Rb2UO4 [I4/mmm] / r²SCAN (remark: without LO-TO splitting) / highest zone-center phonon 674 cm-1